Calculated properties

PdCoO2 delafossite, external pressure of 10 GPa by TM → electronic density of states near the Fermi level (within about 0.2 eV) 0.120 states/eV per atom
famatinite (Cu3SbS4), ε_biax = +2.4% in the (100) plane, all other strains zero by DFT-PBEsol → electronic density of states near the Fermi level (within about 0.2 eV) 0.327 states/eV per atom, strain energy 11.32 meV/atom, half-trace of the in-plane stress tensor (compression negative) 3.740 GPa
FeVF6 (Fm-3m), on the lattice of FeNbF6 by DFT (LDA) (remark: doubtful: the cells may be in different spin or electronic states, so their differences needn't come from the stated change) → electronic density of states near the Fermi level (within about 0.2 eV) 1.586 states/eV per atom, spin polarisation of the electronic states near the Fermi level 30.28 %
Ru2PtCuAl2 (C2) by DFT-HSE06 → electronic density of states near the Fermi level (within about 0.2 eV) 0.332 states/eV per atom
MgRh2Si (P4/mmm) by optPBE-vdW → electronic density of states near the Fermi level (within about 0.2 eV) 0.407 states/eV per atom, average v_F 4.326 10⁵ m/s
cubic CuNi3In4 (Im-3m) by DFT (LDA) → electronic density of states near the Fermi level (within about 0.2 eV) 0.344 states/eV per atom
tetragonal V2Ru (I4/mmm) by DFT (LDA) → electronic density of states near the Fermi level (within about 0.2 eV) 0.712 states/eV per atom, average v_F 4.423 10⁵ m/s, VRH shear modulus G 117.6 GPa, Hill-averaged Young's modulus 308.1 GPa, elastic stiffness constant C11 453.8 GPa, elastic stiffness constant C12 188.8 GPa
rhombohedral Hf3BN (R3m) by DFT-r2SCAN (remark: doubtful: the average over energy may be far from the value at the Fermi level itself, and can even change the other way) → electronic density of states near the Fermi level (within about 0.2 eV) 0.562 states/eV per atom
tetragonal ZrAgPdAl (I-4m2), using the ZrRhPdAl cell parameters by DFT-r2SCAN → electronic density of states near the Fermi level (within about 0.2 eV) 0.412 states/eV per atom, average v_F 3.683 10⁵ m/s, ħω_p (directional average) 3.271 eV, unscreened plasma energy in the basal plane 3.530 eV, ω_p ∥ c 2.678 eV, ρ × λ (directional average) 21.31 10⁻¹⁶ Ω m²
rhombohedral HfZr2C2 (R-3m), using the HfTi2C2 cell parameters by DFT-HSE06 → electronic density of states near the Fermi level (within about 0.2 eV) 0.253 states/eV per atom
monoclinic Al2PSb (C2/m), using the Ga2PSb cell parameters by DFT-HSE06 → electronic density of states near the Fermi level (within about 0.2 eV) 0.308 states/eV per atom, average v_F 10.46 10⁵ m/s
rhombohedral BaPdAgZn (R3m) by WC → electronic density of states near the Fermi level (within about 0.2 eV) 0.428 states/eV per atom, average v_F 5.727 10⁵ m/s
Sc2HfIr2 (P-3m1), +0.75% uniaxial strain along [11-20] by DFT-r2SCAN → electronic density of states near the Fermi level (within about 0.2 eV) 0.555 states/eV per atom, strain energy 0.501 meV/atom, σ_uniaxial (tensile > 0) 1.073 GPa
rhombohedral Sn2Ge3Si3 (R3m) by DFT-PBEsol → electronic density of states near the Fermi level (within about 0.2 eV) 0.055 states/eV per atom, VRH shear modulus G 40.84 GPa, Hill-averaged Young's modulus 101.5 GPa, elastic stiffness constant C11 122.3 GPa, elastic stiffness constant C12 39.86 GPa, elastic stiffness constant C13 32.03 GPa
tetragonal TiTa (P4/mmm) by DFT-PBEsol → electronic density of states near the Fermi level (within about 0.2 eV) 1.950 states/eV per atom, average v_F 3.841 10⁵ m/s
tetragonal CdCo2P2 (I4/mmm), ε_biax = +1.5% in the (100) plane by vdW-DF3-opt1 → electronic density of states near the Fermi level (within about 0.2 eV) 0.645 states/eV per atom, strain energy 4.034 meV/atom, half-trace of the in-plane stress tensor (compression negative) 3.433 GPa
hexagonal MoP, ε_biax = +1.5% in the (0001) plane, all other strains zero by DFT-r2SCAN → electronic density of states near the Fermi level (within about 0.2 eV) 0.413 states/eV per atom, average v_F 5.910 10⁵ m/s, ħω_p (directional average) 5.301 eV, unscreened plasma energy in the basal plane 5.031 eV, ω_p ∥ c 5.804 eV, ρ × λ (directional average) 11.62 10⁻¹⁶ Ω m²
cubic NiInGe (F-43m) by LAK → electronic density of states near the Fermi level (within about 0.2 eV) 0.385 states/eV per atom, average v_F 8.275 10⁵ m/s
tetragonal Mg2PdSi2 (P4/mbm) by DFT-HSE06 → electronic density of states near the Fermi level (within about 0.2 eV) 0.259 states/eV per atom
SrLaTi2O6 (I-42m) by DFT-PBEsol → electronic density of states near the Fermi level (within about 0.2 eV) 0.274 states/eV per atom
cubic MgYPdGa (F-43m) by r2SCAN+D3(BJ) → electronic density of states near the Fermi level (within about 0.2 eV) 0.462 states/eV per atom, average v_F 6.692 10⁵ m/s, ħω_p (directional average) 5.633 eV, ρ × λ (directional average) 11.14 10⁻¹⁶ Ω m²
trigonal In4N3P (P3m1) by HSEsol+SOC → electronic density of states near the Fermi level (within about 0.2 eV) 0.064 states/eV per atom
cubic La6LuScO2 (Fm-3m) by DFT-PBEsol → electronic density of states near the Fermi level (within about 0.2 eV) 0.813 states/eV per atom, VRH shear modulus G 34.63 GPa, Hill-averaged Young's modulus 87.38 GPa, elastic stiffness constant C11 100.3 GPa, elastic stiffness constant C12 41.46 GPa, elastic stiffness constant C44 38.60 GPa
tetragonal Sc2S (P4/nmm), ε_biax = +0.75% in the (100) plane by DFT-HSE06 → electronic density of states near the Fermi level (within about 0.2 eV) 0.544 states/eV per atom, strain energy 0.864 meV/atom, half-trace of the in-plane stress tensor (compression negative) 0.964 GPa